{"formula": "NbW2Au3", "sg": "P4/mmm, #123", "xc": "DFT (PBEsol)", "formation energy [eV per atom]": 0.22}
{"formula": "Cs3RbTe2", "sg": "P-4m2", "xc": "PET-MAD-S 1.6 (machine-learned potential)", "formation energy [eV per atom]": -1.25}
{"formula": "NaBiW2O8", "sg": "I-4", "xc": "SCAN", "remark": "doubtful: it includes the strain energy of another functional's geometry", "formation energy [eV per atom]": -2.13}
{"formula": "KSbSe2", "sg": "R-3m, #166", "xc": "PET-OMat-S+D3(BJ) (machine-learned potential)", "formation energy [eV per atom]": -0.72}
{"formula": "Y2CuIn", "sg": "Fm-3m", "xc": "rSCAN", "formation energy [eV per atom]": -0.41}
{"formula": "Li3Te2", "sg": "P-3m1, #164", "xc": "DFT-LDA", "formation energy [eV per atom]": -0.81}
{"formula": "LiNbIrIn", "sg": "F-43m, #216", "xc": "BLYP", "formation energy [eV per atom]": -0.43}
{"formula": "Hf3TiRh4P4", "sg": "P-43m, #215", "xc": "PET-OMat-S (machine-learned potential)", "formation energy [eV per atom]": -0.97}
{"formula": "Be2SnGeP2As2", "sg": "C2, #5", "xc": "PET-MAD-S 1.6 (machine-learned potential)", "formation energy [eV per atom]": -0.26}
{"formula": "Ba3Y2S6", "sg": "I4/mmm", "xc": "DFT-LDA", "formation energy [eV per atom]": -2.18}
{"formula": "NaLaHf2O6", "sg": "R3", "xc": "rev-vdW-DF2", "formation energy [eV per atom]": -3.49}
{"formula": "NaMg3ZnPAs2", "sg": "Pmm2, #25", "xc": "DFT (r2SCAN)", "formation energy [eV per atom]": -0.61}